Computed values

LiNbOsGe in F-43m was studied in HSE06, where its theoretical energy gap equals 0.9 eV.
Within HSE06, 2H-MoTe2 in P63/mmc (-1% uniaxial strain along [0001]) is found to have a theoretical energy gap of 1.1 eV. In the lab, unstrained MoTe2 (2H, P63/mmc) shows a band gap of 1.0 eV (bulk, indirect).
sphalerite ZnSe (+1.5% strain applied along the [110] axis) was studied in HSEsol, where its theoretical energy gap equals 2.2 eV. Experimentally, unstrained ZnSe (F-43m) has a band gap of 2.6 eV (300 K).
Within HSE06, Mg2Hg2S2SeTe in Cm is found to have a theoretical energy gap of 0.9 eV.
Within r2SCAN+D3(BJ)-ATM, Li2InGaS3Se in P1 is found to have a theoretical energy gap of 2.9 eV.
BaGa2B2O7 in R32 was studied in MS-PBEl, where its theoretical energy gap equals 4.5 eV.
HfMoSe2Te2 in P-6m2 was studied in LDA, where its theoretical energy gap equals 0.0 eV.
Ru2CuAl in P4/mmm was studied in LAK, where its theoretical energy gap equals 0.0 eV.
Within AM05, Rb2HgF6 in Fm-3m (remark: doubtful: a missing or small moment may come from starting with too little spin, or none) is found to have a theoretical energy gap of 0.0 eV.
CdHg2Zn2Se5 in I-4m2 (+1% biaxial strain in the (001) plane) was studied in vdW-DF2, where its theoretical energy gap equals 0.0 eV.
D019 Fe3Ga in P63/mmc (-0.8% strain applied along the [0001] axis) was studied in LDA, where its theoretical energy gap equals 0.0 eV.
Within HISS, CdMg2S3 in Cc is found to have a theoretical energy gap of 4.1 eV.